RPBE//rev-vdW-DF2 predicts that the reaction MoO2(acac)2* → MoO2(CH3C(O)CC(CH3)O)(acac)* + H* on Mo(110) (acac: acetylacetonate) has an E$_a$ from the adsorbed reactant of 0.70 eV and a transition-state energy referenced to the vapor-phase reactant of -2.04 eV.
r2SCAN+rVV10//rev-vdW-DF2 gives H loss from cyclo[C(CH$_2$CH$_3$)CH$_2$CH$_2$CHCHCH]* to the surface, giving cyclo[C(CH$_2$CH$_3$)CH$_2$CHCHCHCH]* + H*, on Ru(0001) (remark: the same calculation in rev-vdW-DF2 missed its lab check) an E$_a$ from the adsorbed reactant of 0.01 eV and a transition-state energy referenced to the vapor-phase reactant of -2.98 eV.